## YK<sub>2</sub>SbTe<sub>4</sub> (P2/m, no. 10)
r2SCAN + spin-orbit coupling results
valence spin splitting: 0.00 meV
valence spin splitting coefficient α: 0.00 eV Å
conduction spin splitting: 0.00 meV
conduction spin splitting coefficient α: 0.00 eV Å

## Zn<sub>2</sub>HgMgS<sub>4</sub> (I-42m, no. 121)
r2SCAN + spin-orbit coupling results
valence spin splitting: 0.00 meV
conduction spin splitting: 0.00 meV

## InPbBr<sub>2</sub>Cl (Cmcm, no. 63)
r2SCAN + spin-orbit coupling results
valence spin splitting: 0.00 meV
valence spin splitting coefficient α: 0.00 eV Å
conduction spin splitting: 0.00 meV
conduction spin splitting coefficient α: 0.00 eV Å

## In<sub>4</sub>P<sub>6</sub>N<sub>12</sub>S (Cm, no. 8)
r2SCAN + spin-orbit coupling results
valence spin splitting: 3 meV
conduction spin splitting: 0.00 meV

## InSrI<sub>2</sub>Br (Cmcm, no. 63)
r2SCAN + spin-orbit coupling results
valence spin splitting: 0.00 meV
valence spin splitting coefficient α: 0.00 eV Å
conduction spin splitting: 0.00 meV
conduction spin splitting coefficient α: 0.00 eV Å

## BiBSe<sub>3</sub>O<sub>9</sub> (P2<sub>1</sub>/c, no. 14)
r2SCAN + spin-orbit coupling results
valence spin splitting: 0.00 meV
valence spin splitting coefficient α: 0.00 eV Å
conduction spin splitting: 0.00 meV
conduction spin splitting coefficient α: 0.00 eV Å

## Rb2ZnSnTe4 (I-42m)
r2SCAN + spin-orbit coupling results
valence spin splitting: 0.00 meV
conduction spin splitting: 3 meV
conduction spin splitting coefficient α: 0.13 eV Å

## Pd<sub>2</sub>BaSe<sub>4</sub> (P2<sub>1</sub>/m, no. 11)
r2SCAN + spin-orbit coupling results
valence spin splitting: 0.00 meV
valence spin splitting coefficient α: 0.00 eV Å
conduction spin splitting: 0.00 meV
conduction spin splitting coefficient α: 0.00 eV Å

## Cs3InP2 (P-1)
r2SCAN + spin-orbit coupling results
valence spin splitting: 0.00 meV
valence spin splitting coefficient α: 0.00 eV Å
conduction spin splitting: 0.00 meV
conduction spin splitting coefficient α: 0.00 eV Å

## SnIrZrLi (F-43m, no. 216)
r2SCAN + spin-orbit coupling results
valence spin splitting: 6 meV
valence spin splitting coefficient α: 0.13 eV Å
conduction spin splitting: 0.00 meV

## AlKP<sub>2</sub>S<sub>6</sub> (Fdd2, no. 43)
r2SCAN + spin-orbit coupling results
valence spin splitting: 4 meV
conduction spin splitting: 0.00 meV

## Tl<sub>2</sub>LiNaI<sub>4</sub> (P2/m, no. 10)
r2SCAN + spin-orbit coupling results
valence spin splitting: 0.00 meV
valence spin splitting coefficient α: 0.00 eV Å
conduction spin splitting: 0.00 meV
conduction spin splitting coefficient α: 0.00 eV Å

## HgCu<sub>2</sub>SiTe<sub>2</sub>Se<sub>2</sub> (C2, no. 5)
r2SCAN + spin-orbit coupling results
valence spin splitting: 8 meV
valence spin splitting coefficient α: 0.77 eV Å
conduction spin splitting: 0.00 meV
conduction spin splitting coefficient α: 0.25 eV Å

## TaLi<sub>2</sub>N<sub>2</sub>F (Pmmn, no. 59)
r2SCAN + spin-orbit coupling results
valence spin splitting: 0.00 meV
valence spin splitting coefficient α: 0.00 eV Å
conduction spin splitting: 0.00 meV
conduction spin splitting coefficient α: 0.00 eV Å

## Sr<sub>4</sub>As<sub>3</sub> (Pbam, no. 55)
r2SCAN + spin-orbit coupling results
valence spin splitting: 0.00 meV
valence spin splitting coefficient α: 0.00 eV Å
conduction spin splitting: 0.00 meV
conduction spin splitting coefficient α: 0.00 eV Å

## C<sub>6</sub>H<sub>6</sub>CdN<sub>10</sub>O<sub>2</sub>S (P-1, no. 2)
r2SCAN + spin-orbit coupling results
valence spin splitting: 0.00 meV
valence spin splitting coefficient α: 0.00 eV Å
conduction spin splitting: 0.00 meV
conduction spin splitting coefficient α: 0.00 eV Å